DFT results

| compound | system | method | remark | result |
|---|---|---|---|---|
| otherwise clean Si(001)-2×1 with one Ge atom substituted at the nearest equivalent top-layer site that is not bonded to the site | reaction SiH2Cl* → SiH2* + Cl* (decomposition of an adsorbed fragment; the group's Cl moves to a surface Si atom that is three or more bonds from its site, and its Si atom bonds to a surface Si atom that is two bonds from its site) at the two atoms of one dimer (Si-SiH2Cl and Si-Cl), 2.36 nm² surface cell | r²SCAN+rVV10 | - | d(Cl–Si) at the TS (bond formed) 2.32 angstrom; d(Si–Si) at the TS (bond formed) 3.10 angstrom; R(Si-Cl) in the transition-state geometry, bond broken 2.51 angstrom; lower bound on the imaginary vibrational wavenumber of the transition state 181 cm^-1 |
| otherwise adsorbate-free Si(001)-(2×1) | reaction SiCl3* → SiCl2* + Cl* (decomposition of an adsorbed fragment; the group's Cl moves to a surface Si atom that is two bonds from its site, and its Si atom bonds to a surface Si atom that is two bonds from its site) at the two atoms of one dimer (Si-SiCl3 and Si-Cl), 2.36 nm² surface cell | r²SCAN+rVV10 | - | d(Cl–Si) at the TS (bond formed) 2.12 angstrom; d(Si–Si) at the TS (bond formed) 3.98 angstrom; R(Si-Cl) in the transition-state geometry, bond broken 3.66 angstrom; lower bound on the imaginary vibrational wavenumber of the transition state 85 cm^-1 |
| dried a-SiO2 with strained, exposed Si sites and 1.4 free OH/nm² | reaction GeCl4 → GeCl3* + Cl*, 1.45 nm² supercell | r²SCAN+rVV10 | one patch of a glass that a learned potential made; the slab has a lower form | dTS(Cl–Si) of the bond formed in the reaction 2.30 angstrom; dTS(Ge–O) of the bond formed in the reaction 2.24 angstrom; Si–O separation at the saddle point for the bond that breaks 1.83 angstrom; lower bound on the magnitude of the imaginary vibrational frequency at the transition state 67 cm^-1 |